{"formula": "BiFeO2S", "sg": "P4mm", "xc": "HSE06", "calculated largest energy gap near the Fermi level [eV]": 2.461, "calculated highest occupied to lowest unoccupied eigenvalue gap [eV]": 2.461, "largest local spin magnetic moment μ_spin [μB]": 3.882}
{"formula": "Ca2Sr2Sb2O", "sg": "No. 44", "case": "neutral O vacancy defect (v_O), 35-atom simulation cell", "xc": "B3LYP+D4", "remark": "doubtful", "calculated largest energy gap near the Fermi level [eV]": 1.180}